Formula; Theory; Spacing [Å]
Ni(111) on LaOBr(001) (matlockite structure); r2SCAN+rVV10; 2.38
zinc(0001) coating on zinc oxide (10−10); r2SCAN+rVV10; 2.24
rhodium(111) coating on nickel monosilicide (210); r2SCAN+rVV10; 1.54
aluminum(001) coating on VSi-terminated trivanadium silicide (001); r2SCAN+rVV10; 1.95
lanthanum(111) coating on scandium disilicate (111); r2SCAN+rVV10; 1.61
thallium(0001) coating on ceria(111); r2SCAN+rVV10; 2.54
AgMg(110) coating on aluminum nitride (11−20); r2SCAN+rVV10; 2.22
Ir(111) on In2O3(0001) (corundum structure); r2SCAN+rVV10; 2.36